Relaxed structures from a DFT study of C on Si's site next to a vacancy of Si in SiC (P63mc)

They can include metastable forms and reference structures, such as a clean host or a free molecule. Learned potentials proposed many of the starting structures, and made any amorphous part.

A periodic cell (C201Si198, charge -1, net moment 3 μB), relaxed in r2SCAN:
399
Lattice="15.3893 0 0 -7.6947 13.3275 0 0 0 20.1545" pbc="T T T"
Si 0 0.002 -0.001
Si 3.078 0.003 0.002
Si 6.156 0.001 0.002
Si 9.234 0.001 0.004
Si 12.313 0.004 0.005
Si -1.538 2.667 -0.002
Si 4.615 2.666 0.002
Si 7.695 2.666 0.003
Si 10.776 2.666 0.005
Si -3.077 5.331 -0.001
Si 6.156 5.332 -0.001
Si 9.234 5.332 0.001
Si -4.616 7.997 0
Si -1.537 7.996 0.002
Si 1.538 7.996 0.002
Si 4.617 7.997 -0.001
Si 7.695 7.997 0
Si -6.156 10.663 0
Si -3.077 10.663 0.001
Si 0 10.663 0.002
Si 3.078 10.663 0.003
Si 6.156 10.663 0.001
C 0.002 0.003 1.889
C 3.079 0.005 1.893
C 6.157 0.002 1.892
C 9.236 0.002 1.893
C 12.315 0.007 1.897
C -1.534 2.669 1.886
C 1.539 2.668 1.886
C 4.616 2.666 1.894
C 7.697 2.667 1.892
C 10.78 2.666 1.897
C -3.075 5.332 1.889
C 0.002 5.331 1.886
C 3.08 5.333 1.887
C 6.158 5.333 1.889
C 9.236 5.332 1.89
C -4.615 7.998 1.889
C -1.535 7.996 1.893
C 1.538 7.996 1.894
C 4.618 7.999 1.889
C 7.696 7.998 1.89
C -6.154 10.664 1.889
C -3.076 10.664 1.891
C 0.002 10.663 1.892
C 3.079 10.665 1.892
C 6.158 10.664 1.89
Si 0.002 1.781 2.521
Si 3.072 1.784 2.53
Si 6.157 1.779 2.524
Si 9.239 1.78 2.527
Si 12.325 1.786 2.538
Si -1.535 4.443 2.521
Si 1.541 4.444 2.517
Si 4.619 4.445 2.521
Si 7.697 4.444 2.523
Si 10.776 4.444 2.524
Si -3.076 7.109 2.522
Si 0.002 7.101 2.53
Si 3.08 7.11 2.521
Si 6.158 7.11 2.521
Si 9.236 7.109 2.522
Si -4.615 9.775 2.521
Si -1.537 9.773 2.524
Si 1.541 9.774 2.524
Si 4.619 9.776 2.523
Si 7.696 9.776 2.522
Si -6.155 12.442 2.522
Si -3.078 12.442 2.524
Si 0.002 12.441 2.524
Si 3.082 12.443 2.527
Si 6.158 12.442 2.524
C 0.005 1.781 4.41
C 3.065 1.79 4.435
C 6.156 1.781 4.42
C 9.244 1.782 4.421
C 12.341 1.795 4.444
C -1.533 4.446 4.41
C 1.545 4.447 4.406
C 4.62 4.446 4.414
C 7.699 4.445 4.417
C 10.778 4.445 4.417
C -3.075 7.109 4.414
C 0.004 7.092 4.435
C 3.082 7.11 4.414
C 6.159 7.11 4.416
C 9.236 7.11 4.416
C -4.615 9.775 4.416
C -1.536 9.771 4.419
C 1.542 9.773 4.42
C 4.62 9.777 4.417
C 7.697 9.776 4.416
C -6.154 12.442 4.414
C -3.079 12.444 4.419
C 0.004 12.442 4.419
C 3.086 12.447 4.421
C 6.16 12.443 4.417
Si 0.003 0.007 5.042
Si 3.073 0.009 5.044
Si 6.157 0.003 5.043
Si 9.24 0.005 5.046
Si 4.613 2.67 5.043
Si 7.701 2.668 5.043
Si -3.071 5.332 5.042
Si 3.081 5.333 5.037
Si 6.159 5.333 5.04
Si 9.24 5.332 5.044
Si -4.613 7.997 5.041
Si -1.534 7.989 5.044
Si 1.54 7.992 5.043
Si 4.62 8 5.04
Si 7.698 7.999 5.041
Si -6.154 10.666 5.041
Si -3.076 10.664 5.041
Si 0.003 10.663 5.043
Si 3.083 10.667 5.043
Si 6.159 10.668 5.044
Si 12.324 0.014 5.052
Si -1.495 2.692 5.084
Si 1.515 2.686 5.06
Si 10.79 2.671 5.052
Si 0.005 5.3 5.06
C 0.005 0.006 6.92
C 3.062 0.03 6.928
C 6.155 0.005 6.93
C 9.242 0.005 6.932
C 12.337 0.038 6.931
C 4.592 2.672 6.928
C 7.702 2.669 6.93
C 10.817 2.67 6.931
C -3.071 5.333 6.92
C 3.087 5.337 6.922
C 6.159 5.333 6.928
C 9.242 5.331 6.931
C -4.613 7.996 6.927
C -1.522 7.969 6.928
C 1.531 7.973 6.928
C 4.62 8 6.928
C 7.698 7.999 6.929
C -6.154 10.667 6.927
C -3.076 10.664 6.928
C 0.003 10.66 6.93
C 3.084 10.668 6.93
C 6.159 10.67 6.931
C -1.352 2.774 7.01
C 1.398 2.764 6.965
C 0.014 5.161 6.965
C 0.052 3.585 7.538
Si 1.501 0.928 7.559
Si 4.61 0.896 7.559
Si 7.699 0.891 7.561
Si 10.791 0.9 7.565
Si 13.898 0.945 7.598
Si 3.038 3.571 7.562
Si 6.151 3.556 7.559
Si 9.26 3.554 7.568
Si 12.383 3.568 7.598
Si -1.525 6.168 7.559
Si 1.534 6.178 7.562
Si 4.62 6.222 7.559
Si 7.701 6.219 7.561
Si 10.784 6.216 7.565
Si -3.071 8.875 7.559
Si 0.003 8.876 7.559
Si 3.077 8.881 7.559
Si 6.158 8.892 7.561
Si 9.238 8.888 7.559
Si -4.623 11.563 7.559
Si -1.537 11.552 7.559
Si 1.543 11.554 7.561
Si 4.629 11.574 7.568
Si 7.697 11.563 7.565
C 0.185 3.661 9.103
C 13.855 0.735 9.418
C 1.538 0.878 9.445
C 3.086 3.554 9.449
C 12.18 3.635 9.418
C -1.55 6.225 9.445
C 1.542 6.228 9.449
C 4.616 0.888 9.452
C 7.692 0.887 9.455
C 10.768 0.887 9.458
C 9.224 3.549 9.46
C 6.153 3.555 9.452
C 4.616 6.22 9.453
C 7.695 6.219 9.455
C 10.769 6.233 9.458
C -3.077 8.887 9.452
C -0.001 8.885 9.452
C 3.076 8.884 9.452
C 6.155 8.886 9.455
C 9.234 8.886 9.454
C 1.536 11.55 9.455
C 4.607 11.546 9.46
C 7.704 11.542 9.458
C -4.615 11.551 9.452
C -1.539 11.551 9.454
Si 1.503 2.662 10
Si -0.022 5.303 10.001
Si -0.004 0.01 10.088
Si 3.074 0.001 10.07
Si 6.154 0.001 10.075
Si 9.235 0.001 10.077
Si 12.315 0.017 10.085
Si 4.614 2.667 10.071
Si 7.692 2.665 10.076
Si 10.788 2.661 10.085
Si -3.072 5.324 10.088
Si 3.072 5.328 10.072
Si 6.155 5.331 10.075
Si 9.238 5.328 10.075
Si -4.618 7.999 10.077
Si -1.541 7.993 10.07
Si 1.538 7.995 10.072
Si 4.616 7.997 10.075
Si 7.694 7.997 10.075
Si -6.154 10.661 10.077
Si -3.078 10.662 10.074
Si -0.001 10.661 10.075
Si 3.075 10.661 10.076
Si 6.155 10.669 10.075
C 1.511 2.672 11.912
C -0.009 5.305 11.912
C 3.073 -0.001 11.96
C 6.152 -0.001 11.965
C 4.61 2.665 11.961
C 7.687 2.664 11.968
C 10.76 2.661 11.973
C 3.073 5.329 11.961
C 6.152 5.33 11.965
C 9.231 5.33 11.967
C 12.305 5.337 11.972
C -4.619 7.999 11.968
C -1.543 7.993 11.96
C 1.534 7.992 11.961
C 4.614 7.995 11.965
C 7.693 7.996 11.966
C -6.156 10.66 11.968
C -3.08 10.661 11.965
C -0.004 10.66 11.965
C 3.072 10.657 11.968
C 6.153 10.661 11.967
C 1.533 13.325 11.968
C 4.606 13.32 11.973
C 7.696 13.319 11.972
C 13.833 2.656 12.117
Si -0.017 1.778 12.566
Si 3.057 1.783 12.568
Si 6.148 1.777 12.594
Si 9.229 1.776 12.597
Si 12.305 1.774 12.584
Si -1.548 4.428 12.566
Si 1.524 4.435 12.567
Si 4.611 4.442 12.59
Si 7.692 4.441 12.594
Si 10.772 4.438 12.594
Si -3.082 7.105 12.595
Si -0.006 7.088 12.568
Si 3.073 7.104 12.59
Si 6.153 7.107 12.594
Si 9.232 7.106 12.595
Si -4.619 9.773 12.596
Si -1.541 9.77 12.593
Si 1.534 9.768 12.594
Si 4.614 9.773 12.594
Si 7.692 9.774 12.595
Si -6.161 12.438 12.595
Si -3.083 12.44 12.593
Si -0.003 12.438 12.595
Si 3.074 12.436 12.597
Si 6.151 12.442 12.594
C 0.006 1.771 14.489
C 3.069 1.78 14.474
C 6.15 1.776 14.491
C 9.226 1.775 14.495
C 12.295 1.768 14.501
C 1.532 4.439 14.474
C 4.613 4.442 14.488
C 7.691 4.442 14.492
C 10.77 4.441 14.494
C -1.542 4.452 14.489
C -3.082 7.11 14.492
C -0.003 7.1 14.474
C 3.075 7.106 14.488
C 6.153 7.107 14.492
C 9.231 7.107 14.493
C -4.619 9.773 14.494
C -1.541 9.772 14.49
C 1.535 9.77 14.491
C 4.614 9.772 14.492
C 7.692 9.773 14.493
C -6.157 12.436 14.492
C -3.081 12.439 14.49
C -0.004 12.437 14.493
C 3.071 12.434 14.495
C 6.152 12.439 14.494
Si -0.001 0.002 15.11
Si 3.073 0.003 15.107
Si 6.152 -0.001 15.113
Si 12.305 -0.001 15.116
Si 1.532 2.664 15.105
Si 4.609 2.665 15.106
Si 7.69 2.664 15.114
Si 10.768 2.662 15.116
Si 13.846 2.664 15.091
Si -3.078 5.33 15.11
Si -0.006 5.327 15.105
Si 3.07 5.327 15.105
Si 6.152 5.33 15.112
Si 9.233 5.329 15.114
Si -1.54 7.992 15.107
Si 1.534 7.991 15.106
Si 4.613 7.995 15.112
Si 7.693 7.996 15.114
Si 10.771 7.996 15.114
Si -3.08 10.661 15.113
Si -0.003 10.66 15.113
Si 3.074 10.66 15.114
Si 6.153 10.663 15.114
Si 9.232 10.662 15.114
Si 1.535 13.326 15.115
C 3.076 0.002 17.001
C 6.154 0 17.005
C 9.231 -0.001 17.007
C 15.387 -0.001 17.004
C 1.538 2.667 17
C 4.613 2.665 17
C 7.692 2.665 17.007
C 10.768 2.665 17.008
C 13.848 2.665 16.996
C 0 5.331 17
C 3.075 5.33 16.999
C 6.153 5.33 17.004
C 9.231 5.33 17.006
C 12.309 5.331 17.004
C -4.618 7.996 17.006
C -1.538 7.995 17.001
C 1.536 7.995 17
C 4.614 7.996 17.004
C 7.693 7.996 17.005
C -6.157 10.662 17.006
C -3.079 10.662 17.005
C -0.002 10.661 17.005
C 3.076 10.661 17.007
C 6.154 10.661 17.006
C 4.614 13.325 17.008
Si 1.536 0.89 17.631
Si 4.614 0.889 17.633
Si 7.693 0.889 17.636
Si 10.772 0.889 17.637
Si 13.848 0.89 17.631
Si -0.004 3.553 17.628
Si 3.075 3.554 17.631
Si 6.152 3.553 17.634
Si 9.232 3.554 17.638
Si 12.312 3.552 17.631
Si -1.54 6.218 17.631
Si 1.537 6.218 17.631
Si 4.614 6.219 17.632
Si 7.693 6.219 17.635
Si 10.772 6.218 17.635
Si -3.077 8.884 17.633
Si -0.001 8.884 17.633
Si 3.075 8.884 17.634
Si 6.154 8.885 17.635
Si 9.233 8.885 17.635
Si -4.618 11.552 17.633
Si -1.54 11.551 17.635
Si 1.538 11.55 17.636
Si 4.615 11.551 17.638
Si 7.693 11.552 17.635
C 1.539 0.89 19.529
C 4.617 0.89 19.531
C 7.695 0.889 19.533
C 10.773 0.889 19.535
C 13.85 0.89 19.53
C 0 3.555 19.527
C 3.078 3.555 19.529
C 6.155 3.554 19.532
C 9.234 3.554 19.535
C 12.312 3.554 19.53
C -1.538 6.22 19.529
C 1.539 6.22 19.529
C 4.617 6.22 19.529
C 7.695 6.22 19.531
C 10.773 6.22 19.531
C -3.076 8.885 19.532
C 0 8.885 19.531
C 3.076 8.885 19.532
C 6.155 8.886 19.531
C 9.234 8.886 19.531
C -4.616 11.553 19.532
C -1.538 11.552 19.532
C 1.539 11.551 19.533
C 4.616 11.552 19.535
C 7.695 11.551 19.531
Si 1.539 2.667 20.151
Si 0 5.331 20.151
Si 3.078 5.332 20.152

A periodic cell (C201Si198, charge -2, net moment 2 μB), relaxed in r2SCAN:
399
Lattice="15.3893 0 0 -7.6947 13.3275 0 0 0 20.1545" pbc="T T T"
Si 3.077 0.003 0.001
Si 6.156 0.001 0.001
Si 9.235 0.001 0.002
Si 12.313 0.004 0.003
Si 4.615 2.666 0.002
Si 7.695 2.666 0.002
Si 10.776 2.666 0.003
Si 3.079 5.332 -0.001
Si 6.156 5.332 -0.001
Si 9.234 5.332 0.002
Si -4.617 7.997 0
Si -1.537 7.995 0.001
Si 1.538 7.996 0.002
Si 4.617 7.997 -0.001
Si 7.695 7.997 0
Si -6.156 10.663 0
Si -3.077 10.663 0
Si 0.001 10.662 0.001
Si 3.078 10.663 0.002
Si 6.156 10.663 0.002
C 0.002 0.002 1.887
C 3.079 0.005 1.893
C 6.157 0.002 1.891
C 9.235 0.001 1.891
C 12.314 0.006 1.895
C -1.535 2.669 1.884
C 1.54 2.668 1.885
C 4.616 2.666 1.894
C 7.696 2.666 1.892
C 10.779 2.666 1.895
C -3.076 5.332 1.887
C 0.002 5.331 1.885
C 3.081 5.333 1.888
C 6.157 5.332 1.889
C 9.235 5.332 1.89
C -4.616 7.998 1.889
C -1.535 7.996 1.892
C 1.538 7.996 1.894
C 4.618 7.998 1.889
C 7.696 7.998 1.89
C -6.154 10.663 1.889
C -3.076 10.664 1.891
C 0.001 10.663 1.891
C 3.079 10.664 1.892
C 6.157 10.664 1.891
Si 0.001 1.781 2.519
Si 3.071 1.783 2.53
Si 6.156 1.779 2.525
Si 9.238 1.779 2.526
Si 12.325 1.786 2.536
Si -1.536 4.442 2.519
Si 1.54 4.444 2.517
Si 4.618 4.444 2.522
Si 7.697 4.444 2.523
Si 10.776 4.444 2.524
Si -3.076 7.109 2.521
Si 0.002 7.1 2.53
Si 3.08 7.109 2.522
Si 6.157 7.11 2.522
Si 9.236 7.109 2.523
Si -4.616 9.775 2.522
Si -1.537 9.773 2.524
Si 1.54 9.774 2.525
Si 4.619 9.776 2.523
Si 7.696 9.776 2.523
Si -6.155 12.441 2.521
Si -3.078 12.442 2.524
Si 0.002 12.441 2.524
Si 3.081 12.443 2.526
Si 6.158 12.442 2.524
C 0.005 1.781 4.405
C 3.065 1.789 4.434
C 6.155 1.781 4.42
C 9.241 1.78 4.418
C 12.34 1.794 4.439
C -1.534 4.446 4.405
C 1.544 4.446 4.405
C 4.62 4.445 4.415
C 7.698 4.445 4.417
C 10.777 4.445 4.415
C -3.076 7.11 4.411
C 0.003 7.092 4.433
C 3.081 7.11 4.415
C 6.158 7.11 4.416
C 9.236 7.109 4.417
C -4.616 9.775 4.416
C -1.536 9.771 4.419
C 1.541 9.772 4.42
C 4.62 9.777 4.417
C 7.696 9.776 4.417
C -6.154 12.441 4.412
C -3.079 12.444 4.419
C 0.002 12.441 4.419
C 3.084 12.445 4.418
C 6.16 12.443 4.415
Si 0.004 0.007 5.041
Si 3.072 0.008 5.045
Si 6.156 0.003 5.044
Si 9.239 0.004 5.046
Si 4.611 2.67 5.045
Si 7.701 2.667 5.045
Si -3.07 5.332 5.041
Si 3.079 5.332 5.039
Si 6.159 5.332 5.042
Si 9.241 5.33 5.046
Si -4.613 7.996 5.042
Si -1.535 7.988 5.045
Si 1.539 7.991 5.045
Si 4.619 8 5.042
Si 7.698 7.999 5.043
Si -6.154 10.666 5.042
Si -3.077 10.663 5.042
Si 0.002 10.662 5.044
Si 3.081 10.668 5.045
Si 6.158 10.669 5.045
Si 12.322 0.014 5.051
Si -1.496 2.691 5.082
Si 1.513 2.685 5.06
Si 10.789 2.668 5.051
Si 0.003 5.3 5.06
C 0.006 0.006 6.913
C 3.061 0.029 6.928
C 6.153 0.004 6.93
C 9.239 0.004 6.931
C 12.332 0.036 6.923
C 4.59 2.671 6.929
C 7.7 2.668 6.93
C 10.813 2.666 6.922
C -3.07 5.335 6.912
C 3.085 5.336 6.923
C 6.159 5.333 6.928
C 9.242 5.33 6.931
C -4.613 7.995 6.928
C -1.523 7.969 6.928
C 1.53 7.972 6.929
C 4.619 7.999 6.928
C 7.697 7.999 6.929
C -6.156 10.667 6.928
C -3.078 10.663 6.928
C 0.001 10.659 6.93
C 3.082 10.667 6.93
C 6.158 10.671 6.931
C -1.355 2.773 6.998
C 1.397 2.763 6.963
C 0.012 5.161 6.962
C 0.049 3.584 7.535
Si 1.497 0.929 7.561
Si 4.608 0.896 7.56
Si 7.699 0.891 7.562
Si 10.791 0.901 7.564
Si 13.894 0.943 7.594
Si 3.034 3.57 7.565
Si 6.15 3.555 7.561
Si 9.263 3.551 7.571
Si 12.377 3.568 7.601
Si -1.526 6.164 7.56
Si 1.53 6.175 7.565
Si 4.618 6.221 7.561
Si 7.702 6.218 7.562
Si 10.787 6.212 7.569
Si -3.072 8.873 7.56
Si 0.001 8.875 7.56
Si 3.075 8.88 7.561
Si 6.157 8.893 7.562
Si 9.238 8.888 7.561
Si -4.624 11.563 7.56
Si -1.539 11.552 7.56
Si 1.542 11.554 7.562
Si 4.628 11.578 7.57
Si 7.695 11.567 7.568
C 0.177 3.658 9.095
C 13.852 0.724 9.395
C 1.535 0.878 9.445
C 12.175 3.635 9.394
C -1.552 6.223 9.444
C 4.614 0.888 9.453
C 7.69 0.887 9.455
C 10.767 0.887 9.454
C 9.219 3.546 9.46
C 3.08 3.552 9.451
C 6.149 3.554 9.453
C 1.538 6.225 9.451
C 4.614 6.219 9.454
C 7.694 6.219 9.455
C 10.77 6.235 9.459
C -3.078 8.887 9.453
C -0.003 8.885 9.453
C 3.074 8.882 9.453
C 6.154 8.886 9.455
C 9.233 8.887 9.454
C 1.535 11.55 9.455
C 4.604 11.545 9.46
C 7.704 11.544 9.459
C -4.616 11.551 9.453
C -1.54 11.551 9.454
Si 1.489 2.662 10.007
Si -0.03 5.292 10.005
Si 3.069 0.003 10.072
Si 6.153 0.001 10.075
Si 9.238 0.004 10.076
Si 12.321 0.026 10.082
Si 15.374 0.02 10.089
Si 4.61 2.667 10.073
Si 7.692 2.666 10.077
Si 10.805 2.669 10.078
Si 3.068 5.326 10.074
Si 6.154 5.33 10.075
Si 9.241 5.325 10.075
Si 12.319 5.301 10.083
Si -4.618 7.996 10.078
Si -1.542 7.988 10.071
Si 1.536 7.991 10.073
Si 4.615 7.997 10.075
Si 7.694 7.997 10.076
Si -6.157 10.663 10.079
Si -3.08 10.661 10.074
Si -0.001 10.66 10.075
Si 3.076 10.661 10.077
Si 6.153 10.672 10.076
C 1.51 2.671 11.918
C -0.01 5.303 11.917
C 3.072 0 11.962
C 6.152 -0.001 11.966
C 12.306 -0.001 11.972
C 4.61 2.665 11.962
C 7.689 2.663 11.968
C 10.77 2.662 11.97
C 3.073 5.329 11.963
C 6.153 5.33 11.966
C 9.232 5.329 11.968
C 12.309 5.33 11.971
C -4.618 7.998 11.969
C -1.542 7.992 11.961
C 1.534 7.991 11.962
C 4.614 7.996 11.966
C 7.693 7.996 11.967
C -6.155 10.661 11.969
C -3.08 10.661 11.966
C -0.003 10.66 11.966
C 3.072 10.659 11.968
C 6.153 10.662 11.968
C 1.535 13.326 11.968
C 7.693 13.326 11.973
C 13.845 2.659 12.111
Si -0.052 1.801 12.572
Si 3.05 1.786 12.569
Si 6.15 1.777 12.593
Si 9.242 1.781 12.592
Si 12.35 1.8 12.581
Si -1.544 4.383 12.569
Si 1.519 4.431 12.567
Si 4.61 4.441 12.59
Si 7.696 4.44 12.592
Si 10.781 4.433 12.591
Si -3.079 7.093 12.592
Si -0.007 7.08 12.568
Si 3.073 7.103 12.59
Si 6.154 7.107 12.593
Si 9.234 7.104 12.593
Si -4.62 9.772 12.596
Si -1.541 9.767 12.592
Si 1.535 9.768 12.593
Si 4.615 9.776 12.593
Si 7.691 9.776 12.593
Si -6.168 12.445 12.594
Si -3.084 12.441 12.592
Si -0.001 12.439 12.594
Si 3.083 12.444 12.593
Si 6.152 12.451 12.592
C 0.022 1.763 14.503
C 3.073 1.779 14.477
C 6.151 1.776 14.492
C 9.226 1.775 14.494
C 12.286 1.762 14.509
C 1.531 4.438 14.478
C 4.614 4.442 14.489
C 7.692 4.442 14.492
C 10.772 4.44 14.495
C -1.54 4.468 14.501
C -3.082 7.111 14.492
C -0.001 7.102 14.476
C 3.076 7.106 14.489
C 6.154 7.107 14.492
C 9.232 7.107 14.493
C -4.618 9.773 14.494
C -1.541 9.772 14.49
C 1.536 9.77 14.492
C 4.615 9.773 14.493
C 7.693 9.773 14.493
C -6.155 12.434 14.493
C -3.08 12.439 14.491
C -0.004 12.437 14.493
C 3.072 12.434 14.494
C 6.153 12.441 14.496
Si 0.003 0.006 15.113
Si 3.072 0.003 15.105
Si 6.153 0 15.111
Si 9.233 0 15.112
Si 12.304 0.005 15.116
Si 1.531 2.659 15.108
Si 4.609 2.664 15.105
Si 7.693 2.663 15.112
Si 10.773 2.657 15.115
Si 13.849 2.664 15.064
Si -3.071 5.33 15.112
Si -0.01 5.327 15.107
Si 3.068 5.325 15.104
Si 6.153 5.329 15.111
Si 9.237 5.327 15.111
Si -4.616 7.995 15.112
Si -1.54 7.99 15.104
Si 1.533 7.991 15.104
Si 4.613 7.996 15.111
Si 7.694 7.996 15.112
Si -6.157 10.663 15.112
Si -3.08 10.661 15.111
Si -0.002 10.66 15.111
Si 3.075 10.662 15.112
Si 6.153 10.668 15.112
C 3.077 0.002 17.001
C 6.154 0 17.005
C 9.232 0 17.007
C -1.54 2.665 16.991
C 1.542 2.669 17.006
C 4.614 2.665 17.001
C 7.693 2.666 17.006
C 10.767 2.667 17.012
C 0.003 5.332 17.005
C 3.076 5.331 17
C 6.154 5.33 17.004
C 9.231 5.331 17.006
C 12.307 5.332 17.009
C -4.618 7.996 17.006
C -1.538 7.995 17.001
C 1.537 7.995 17.001
C 4.615 7.996 17.004
C 7.693 7.996 17.005
C -3.078 10.662 17.005
C -0.001 10.661 17.005
C 3.077 10.661 17.006
C 6.154 10.661 17.006
C 9.232 10.662 17.006
C 4.615 13.323 17.012
C 7.693 13.323 17.01
Si 1.536 0.891 17.63
Si 4.614 0.89 17.632
Si 7.694 0.889 17.634
Si 10.774 0.89 17.635
Si 13.849 0.893 17.627
Si -0.005 3.552 17.625
Si 3.075 3.554 17.632
Si 6.153 3.553 17.632
Si 9.234 3.554 17.637
Si 12.314 3.551 17.627
Si -1.539 6.216 17.63
Si 1.537 6.217 17.632
Si 4.614 6.218 17.63
Si 7.694 6.219 17.633
Si 10.772 6.217 17.635
Si -3.077 8.883 17.632
Si -0.001 8.883 17.632
Si 3.075 8.884 17.632
Si 6.154 8.885 17.633
Si 9.233 8.885 17.633
Si -4.618 11.553 17.632
Si -1.54 11.551 17.634
Si 1.539 11.551 17.634
Si 4.616 11.552 17.637
Si 7.692 11.552 17.635
C 1.54 0.889 19.53
C 4.617 0.89 19.531
C 7.695 0.889 19.533
C 10.772 0.889 19.535
C 13.85 0.89 19.53
C 0 3.555 19.527
C 3.08 3.556 19.531
C 6.155 3.554 19.532
C 9.233 3.555 19.536
C 12.312 3.554 19.53
C -1.538 6.221 19.53
C 1.541 6.221 19.531
C 4.617 6.22 19.529
C 7.694 6.22 19.531
C 10.771 6.22 19.533
C -3.076 8.885 19.532
C 0.001 8.885 19.531
C 3.077 8.885 19.532
C 6.156 8.885 19.531
C 9.234 8.886 19.531
C 7.695 11.55 19.533
C -4.616 11.552 19.532
C -1.538 11.551 19.532
C 1.539 11.551 19.533
C 4.617 11.551 19.536
Si -0.001 0.002 20.152
Si -1.538 2.667 20.151
Si 1.538 2.667 20.15
Si -3.077 5.33 20.152
Si 0.001 5.33 20.15
